First-principles data

Q: What does r2SCAN give for Au12CuIn3 (P4/mmm, tetragonal)?
A: The density of states N(E) averaged over approximately EF ± 0.4 eV is 0.310 states/eV per atom.

Q: What does LDA give for Zr3Ti3GaSb2 (P-62m, hexagonal)?
A: The density of states N(E) averaged over approximately EF ± 0.4 eV is 0.636 states/eV per atom.

Task: estimate the PBEsol+SOC result for Fe2NiPt (P4/mmm, tetragonal).
Answer: density of states N(E) averaged over approximately EF ± 0.4 eV 0.845 states/eV per atom, largest atomic spin magnetic moment 2.688 μB and maximum on-site orbital magnetic moment (absolute value) 0.071 μB

Q: What does SOGGA11 give for Ti2Sn (P63/mmc, hexagonal) (remark: doubtful: the average over energy may be far from the value at the Fermi level itself, and can even change the other way)?
A: The density of states N(E) averaged over approximately EF ± 0.4 eV is 0.931 states/eV per atom.

Task: estimate the HSE06 result for Pt5Pd7 (Cm).
Answer: density of states N(E) averaged over approximately EF ± 0.4 eV 1.221 states/eV per atom

Task: estimate the HSE06 result for Ag incorporated on the Y sublattice (8-fold site) in Y5Si3 (P63/mcm, hexagonal) (on 1 of 30 sublattice sites).
Answer: density of states N(E) averaged over approximately EF ± 0.4 eV 0.410 states/eV per atom

Task: estimate the r2SCAN+rVV10 result for Ni substituting for Ir (site 2 of 3) in CrIr5 (P4/mmm) (1 in 45).
Answer: density of states N(E) averaged over approximately EF ± 0.4 eV 0.891 states/eV per atom

Task: estimate the HSE06 result for a neutral Rh vacancy (4-fold site) in Rh5PdSe8 (I-4m2, tetragonal) (28-atom supercell).
Answer: density of states N(E) averaged over approximately EF ± 0.4 eV 0.409 states/eV per atom

Task: estimate the optB86b-vdW result for Zr2PtPd (Pmn21, orthorhombic).
Answer: density of states N(E) averaged over approximately EF ± 0.4 eV 0.812 states/eV per atom

Task: estimate the r2SCAN result for Mg4Zn3 (P6/mmm).
Answer: density of states N(E) averaged over approximately EF ± 0.4 eV 0.304 states/eV per atom

Task: estimate the PBEsol result for Sn incorporated on the Ti sublattice (next to 6 N) in TiMoCN (P-3m1, trigonal) (on 1 of 8 sublattice sites).
Answer: density of states N(E) averaged over approximately EF ± 0.4 eV 0.417 states/eV per atom

Task: estimate the r2SCAN+D3(BJ) result for vanadium incorporated on the Hf sublattice (site 1 of 3) in Hf3Ti2Se9Te (P3m1, trigonal) (on 1 of 9 sublattice sites).
Answer: density of states N(E) averaged over approximately EF ± 0.4 eV 0.241 states/eV per atom, spin polarization near EF 26.78 %, total magnetic moment per cell 1.364 μB and largest atomic spin magnetic moment 1.600 μB

Q: What does r2SCAN+SOC give for a neutral Zr vacancy (site 3 of 3) in Hf2Zr5C7 (R-3m, rhombohedral) (42-atom supercell)?
A: The density of states N(E) averaged over approximately EF ± 0.4 eV is 0.261 states/eV per atom.

Task: estimate the optPBE-vdW result for a neutral N vacancy (site 2 of 3) in Ti2CrN3 (P-3m1) (48-atom cell).
Answer: density of states N(E) averaged over approximately EF ± 0.4 eV 0.435 states/eV per atom, spin polarization near EF -5.59 %, total magnetic moment per cell 16.29 μB and largest atomic spin magnetic moment 2.326 μB

Task: estimate the optB86b-vdW result for P incorporated on the O sublattice (next to 2 Ta) in Ba2TaRuO6 (P4/mmm, tetragonal) (on 1 of 24 sublattice sites).
Answer: density of states N(E) averaged over approximately EF ± 0.4 eV 0.343 states/eV per atom, spin polarization near EF -21.48 %, total magnetic moment per cell 3.907 μB and largest atomic spin magnetic moment 0.702 μB

Q: What does r2SCAN+SOC give for a neutral Pt vacancy (site 3 of 3) in Ca2Pt4Ga3Al (P-4m2) (30-atom cell)?
A: The density of states N(E) averaged over approximately EF ± 0.4 eV is 0.407 states/eV per atom.

Task: estimate the optB88-vdW result for P incorporated on the N sublattice (site 2 of 2) in Ta5CN4 (P-6m2, hexagonal) (on 1 of 16 sublattice sites).
Answer: density of states N(E) averaged over approximately EF ± 0.4 eV 0.316 states/eV per atom

Q: What does HSEsol give for a neutral Ru antisite on the Al site (next to 6 Al, 2 Cu and 6 Ru) in NbRu4CuAl4 (Amm2, orthorhombic) (40-atom supercell)?
A: The density of states N(E) averaged over approximately EF ± 0.4 eV is 0.227 states/eV per atom.

Task: estimate the BEEF-vdW result for Ag2Cu3Al2 (R3m).
Answer: density of states N(E) averaged over approximately EF ± 0.4 eV 0.306 states/eV per atom

Q: What does r2SCAN give for a neutral Ni vacancy (site 3 of 3) in Ni3Cu (I4/mmm, tetragonal) (32-atom supercell)?
A: The density of states N(E) averaged over approximately EF ± 0.4 eV is 1.078 states/eV per atom, the spin polarization near EF is -68.01 %, the total magnetic moment per cell is 14.01 μB and the largest atomic spin magnetic moment is 0.716 μB.

Q: What does HSE06 give for Lu substituting for Y in Y2ScGa9 (P4/mmm) (1 in 4)?
A: The density of states N(E) averaged over approximately EF ± 0.4 eV is 0.327 states/eV per atom.

Task: estimate the rev-vdW-DF2 result for Ti incorporated on the Nb sublattice in Nb2PdSi2 (P4/mbm, tetragonal) (on 1 of 12 sublattice sites).
Answer: density of states N(E) averaged over approximately EF ± 0.4 eV 0.560 states/eV per atom

Task: estimate the HISS result for Cd substituting for Ga in InGaS2 (I4/mcm) (1 in 8).
Answer: density of states N(E) averaged over approximately EF ± 0.4 eV 0.167 states/eV per atom

Q: What does PBEsol give for Y3GaN (R-3m, rhombohedral)?
A: The density of states N(E) averaged over approximately EF ± 0.4 eV is 0.359 states/eV per atom.